Calculated properties

[HSE06-D3(BJ)//r2SCAN+rVV10 with a ωB97M-V cluster correction] otherwise Cl-covered Si(001) with a (2×1) reconstruction, reaction SiH2I2(g) → SiH2I* + I* (dissociative adsorption) at the two atoms of one dimer (bare Si and bare Si), 2.36 nm² cell (remark: not checked against measurements): pre-reaction adsorption energy, negative when bound = -1.11 eV, overall reaction energy, from the separated reactants to the product = -2.67 eV
[ωB97M-V//r2SCAN+rVV10] OH-terminated a-SiO2, 4.1 OH/nm², etch step (*O)SiF3 + HF(g) → *OH + SiF4(g) (HF breaking the last Si-O back bond; once the site has reacted with 2 HF), at a site where one Si atom starts bonded to F at 1.56, F at 1.57, F at 1.57, O at 1.60 Å, 1.45 nm² cell (remark: not checked against measurements; one patch of a glass that a learned potential made; one site of one small amorphous model; the surface is metastable, as it has a lower form): binding energy of the reactant on the surface before reaction (negative if bound) = -0.45 eV, energy of the separated products relative to the separated reactants = 0.04 eV, reaction energy from the separated reactants to the separated products, at the best site found = -0.16 eV, energy of the adsorbed products relative to the separated reactants, before desorption = -0.34 eV
[HSE06-D3(BJ)//r2SCAN+rVV10] Si3N4(0001) (β phase) covered by NH2 at 6.0 per nm² and NH at 6.0 per nm², etch step (*N)SiF3 + PF5(g) → *N(PF4) + SiF4(g) (PF5 breaking the last Si-N back bond; once the site has reacted with 2 HF; the site also has a dative bond), 1.50 nm² cell (remark: not checked against measurements; the reference surface relaxed to a lower form): binding energy of the reactant on the surface before reaction (negative if bound) = -0.27 eV
[ωB97M-V//r2SCAN+rVV10] otherwise H-covered Si(001) with a (2×1) reconstruction, reaction C2H2(g) → C2H2* (addition to dangling bonds; one C atom bonds to each site) at the two atoms of one dimer (bare Ge and bare Ge), 2.36 nm² cell (remark: not checked against measurements): pre-reaction adsorption energy, negative when bound = -0.58 eV, overall reaction energy, from the separated reactants to the product = -2.15 eV